{"compound": "As3Ga7P2Sb2", "space_group": "R3m", "method": "PBEsol", "remark": "without LO-TO splitting", "top optical phonon [cm⁻¹]": 350}